{"formula": "Sr7Zr4Nb4O24", "sg": "R3, no. 146", "xc": "PBEsol", "average volume per atom [Å^3/atom]": 13.5}
{"formula": "FeTi6SbO16", "sg": "C2/m, no. 12", "xc": "r2SCAN+U", "average volume per atom [Å^3/atom]": 10.6}
{"formula": "LiTiCoGe", "sg": "F-43m, no. 216", "xc": "r2SCAN+rVV10", "average volume per atom [Å^3/atom]": 12.0}
{"formula": "Ba2Pb2Ti3O10", "sg": "Fmm2, no. 42", "xc": "r2SCAN", "average volume per atom [Å^3/atom]": 13.7}
{"formula": "MnCoP8", "sg": "P-1, no. 2", "xc": "r2SCAN", "average volume per atom [Å^3/atom]": 14.6}
{"formula": "AgMg2AlS4", "sg": "Cmmm, no. 65", "xc": "r2SCAN+rVV10", "average volume per atom [Å^3/atom]": 17.3}
{"formula": "CsKLiBiO3", "sg": "P21/m, no. 11", "xc": "r2SCAN", "average volume per atom [Å^3/atom]": 21.3}
{"formula": "Mg3Ta2W3Au4", "sg": "P4/mmm", "xc": "r2SCAN", "average volume per atom [Å^3/atom]": 17.2}
{"formula": "Ti2NbB6", "sg": "R-3m, no. 166", "xc": "r2SCAN", "average volume per atom [Å^3/atom]": 8.8}
{"formula": "Cs3LiHfO4", "sg": "P21/m, no. 11", "xc": "HSE06", "average volume per atom [Å^3/atom]": 26.2}
{"formula": "Cs4TeI2", "sg": "I4/mmm, no. 139", "xc": "r2SCAN+rVV10", "average volume per atom [Å^3/atom]": 52.3}
{"formula": "Li4CaC18As", "sg": "P3m1, no. 156", "xc": "r2SCAN", "average volume per atom [Å^3/atom]": 10.2}
{"formula": "SrMg2InGaN4", "sg": "P42/m, no. 84", "xc": "r2SCAN", "average volume per atom [Å^3/atom]": 13.8}
{"formula": "RaCu2O4", "sg": "Fmmm, no. 69", "xc": "r2SCAN+U", "average volume per atom [Å^3/atom]": 16.6}
{"formula": "Si2(CN2)N2", "sg": "Cc, no. 9", "xc": "r2SCAN+rVV10", "average volume per atom [Å^3/atom]": 12.7}
{"formula": "AgNiCoO4", "sg": "Pmn21", "xc": "HSEsol", "average volume per atom [Å^3/atom]": 11.4}